Crystal; Symmetry; System; Method; Remark; Formation energy [eV]
Y3Au2Ag; P4/mmm; neutral Au vacancy, 24-atom cell, from the pure elements; GGA-PBEsol; -; 2.31
SiGe5N8; Pm; neutral Si-on-Ge antisite (site 5 of 5), 28-atom cell, from the pure elements; SevenNet-l3i5 (machine-learned potential); -; -2.35
tetragonal Mg2Pd9In; P4/mmm; neutral In-on-Pd antisite (site 4 of 4), 24-atom supercell, referenced to the pure elements; r²SCAN; -; -0.98
orthorhombic Mn3FePt2Ni6; Pmm2; neutral Mn-on-Pt antisite (next to 1 Fe, 3 Mn and 8 Ni), 24-atom supercell, referenced to the pure elements; r²SCAN; -; 0.51
monoclinic TeSO4; Cc; neutral O vacancy (site 1 of 4), 24-atom supercell, referenced to the pure elements; SevenNet-0 (machine-learned potential); -; 2.49
monoclinic In6Se3S2; C2/m; neutral S vacancy, 33-atom supercell, referenced to the pure elements; optB88-vdW; doubtful: it includes the strain energy of another functional's geometry; 1.74
triclinic Ca2Zn2As3; P-1; neutral Ca vacancy (6-fold site), 28-atom supercell, referenced to the pure elements; r²SCAN; -; 3.87
rhombohedral HfTeHI; R3m; neutral Te-on-I antisite, 28-atom supercell, referenced to the pure elements; r2SCAN+D3(BJ)-ATM; -; 1.29
trigonal ordered Hf0.625Zr0.375C; P3m1; neutral C vacancy (site 8 of 8), 48-atom supercell, referenced to the pure elements; r²SCAN; -; 1.05
GeSi5; R3; neutral H interstitial, 48-atom cell, Si-rich; GGA-PBEsol; -; 1.41
Ti3TaCoAl5; P4mm; neutral Al vacancy (site 5 of 5), 40-atom cell, from the pure elements; PET-MAD-S 1.6 (machine-learned potential); -; 3.03
triclinic Ti4Mo; P-1; neutral Ti-on-Mo antisite, Ti-rich limit, 30-atom supercell; LDA; doubtful: it includes the strain energy of another functional's geometry; 0.12
cubic V3W; Fm-3m; neutral vanadium-on-W antisite, W-rich limit, 32-atom supercell; PET-OMat-S (machine-learned potential); -; 0.25
hexagonal LaPtAs; P63/mmc; neutral Pt-on-As antisite, 36-atom supercell, referenced to the pure elements; HSE; doubtful: it includes the strain energy of another functional's geometry; 1.55
monoclinic yttrium dicarbide; C2/m; neutral C vacancy (next to 2 C), Y-rich limit, 24-atom supercell; TM; doubtful: it includes the strain energy of another functional's geometry; 0.93
Sc4Pt2PdAg; R-3m; neutral Pt-on-Sc antisite (14-fold site), 32-atom cell, from the pure elements; GGA-PBEsol; -; 0.28
tetragonal In2GaAlSb4; P-4m2; neutral Ga-on-In antisite, 32-atom supercell, referenced to the pure elements; r²SCAN; -; 0.06
TaW3Se7Te; P3m1; neutral W vacancy (site 3 of 3), 48-atom cell, from the pure elements; r2SCAN+rVV10; -; 4.96
orthorhombic Ga3AlP3As; Pmm2; neutral Ga vacancy (site 2 of 3), 32-atom supercell, referenced to the pure elements; SCAN+rVV10; doubtful: it includes the strain energy of another functional's geometry; 4.59
Pd5SnGe; P4/mmm; neutral Pd-on-Sn antisite, 28-atom cell, from the pure elements; PET-OMat-S (machine-learned potential); -; 1.68
trigonal ordered Hf0.5Zr0.5C; P-3m1; neutral Zr vacancy (site 1 of 2), 36-atom supercell, referenced to the pure elements; r2SCAN-L; doubtful: it includes the strain energy of another functional's geometry; 9.17
triclinic Ca3Au8Sn3; P-1; neutral interstitial O, 28-atom supercell, referenced to the pure elements; SevenNet-l3i5 (machine-learned potential); -; -1.96
orthorhombic Co5Pt6Ni; Immm; neutral Pt vacancy (next to 6 Co, 2 Ni and 4 Pt), 36-atom supercell, referenced to the pure elements; GGA-PBEsol; -; 2.24
EuGe2-type barium silicide; -; neutral interstitial C, Si-rich limit, 27-atom supercell; TM; doubtful: it includes the strain energy of another functional's geometry; 2.00
cadmium diiodide; -; neutral Cd vacancy in a sheet, I-rich limit, 36-atom supercell; LDA; -; 0.60
tetragonal CaIr4Zn8; I4/mmm; neutral Ca-on-Ir antisite, 26-atom supercell, referenced to the pure elements; r2SCAN+SOC; doubtful: it includes the strain energy of another functional's geometry; 1.88
rhombohedral Ta2V3W; R-3m; neutral Ta-on-W antisite, 24-atom supercell, referenced to the pure elements; mBEEF; doubtful: it includes the strain energy of another functional's geometry; 0.59
tetragonal Mg2ScPd3; P4/mmm; neutral Mg vacancy, 48-atom supercell, referenced to the pure elements; r²SCAN; -; 2.23
orthorhombic Ga2Al3As3Sb2; Imm2; neutral Al-on-Ga antisite (next to 4 As), 30-atom supercell, referenced to the pure elements; PET-OMat-S (machine-learned potential); -; -0.28
rhombohedral ordered CdS0.8Se0.2; R-3m; neutral Se-on-Cd antisite (site 3 of 3), 30-atom supercell, referenced to the pure elements; HSE; doubtful: it includes the strain energy of another functional's geometry; 2.36
NaSrCuF6; P312; neutral Sr interstitial, 27-atom cell, from the pure elements; r²SCAN; doubtful; -8.05
trigonal SnGeTe3; P-31m; neutral Te-on-Sn antisite, 30-atom supercell, referenced to the pure elements; HSE; doubtful: it includes the strain energy of another functional's geometry; 1.02